monoclinic SbIO₂F₄ (No. 5) / r2SCAN+D4 / net spin moment 0.0 μB per atom
CaYSi2 (Amm2) / r2SCAN / net spin moment 0.0 μB per atom
cubic PtGaAl (No. 216) / r2SCAN / net spin moment 0.0 μB per atom
monoclinic Cs₄Pd₃Se₂Br₆ (No. 12) / r2SCAN+rVV10 / net spin moment 0.0 μB per atom
Cs2Ge2IBr5 (Pm) / r2SCAN+rVV10 / net spin moment 0.0 μB per atom
cubic RbVCl₆ (No. 216) / r2SCAN+rVV10 / net spin moment 0.0 μB per atom
Ir2AlSi2 (P-3m1) / r2SCAN+rVV10 / net spin moment 0.0 μB per atom
cubic CaAs (No. 225) / r2SCAN (remark: the magnetic order is undecided) / net spin moment 0.2 μB per atom